Calculated properties

HSE06 predicts that Be2HgMgTe4 (No. 156) (lattice fixed to that of CdHgBe2Te4) has a theoretical electronic band gap of 1.55 eV.
PBEsol gives ZrCdO3 (No. 62) (remark: doubtful) a hole conductivity effective mass (directional harmonic mean) of 4.341 m₀.
PET-OMAD-S+D3(BJ) (machine-learned potential) predicts that Mg2TeSe (P4/nmm) (2 + 2 superlattice) has an arithmetic mean of the Voigt and Reuss shear moduli of 37.83 GPa, an E_Hill of 93.32 GPa, a Hill-averaged Poisson ratio of 0.233, an isotropic aggregate VP of 4.761 km/s, a polycrystalline shear wave velocity of 2.808 km/s and a Debye temperature derived from elastic moduli of 330.2 K.
HSE06 predicts that CdAuAs (No. 156) (remark: doubtful: it relaxed to a cell whose proportions differ from the given one's by over 8%) has a ΔHf of 0.09 eV/atom.
r2SCAN gives Cd5Mg2STe6 (No. 160) (-1.2% equibiaxial strain in (0001)) a lowest ω_opt(Γ) (< 0 if imaginary) of 16.86 cm^-1.
rVV10 predicts that SiSTe (No. 166) (-1.5% equibiaxial strain in (0001)) (remark: without LO-TO splitting) has an ω_max(Γ) of 410 cm^-1.
HISS gives TiSc4Mg3 (No. 123) a theoretical electronic band gap of 0.00 eV.
DD-PBE0 predicts that spinel Al2CdO4 (strained +3% in shear between [110] and [001]) has a theoretical direct gap Eg,dir of 5.482 eV.
RPA@r2SCAN predicts that Al4NiSi (No. 123) has a ΔHf of -0.23 eV/atom.
PBEsol gives AuCs2Cl (No. 123) a static relative permittivity of 8.7.
r2SCAN predicts that La3CSn (Pm-3m) has a ΔHf of -0.64 eV/atom.
r2SCAN+rVV10 predicts that Ga2Co3Ge2 (No. 71) has a cell volume per atom of 12.8 Å3/atom.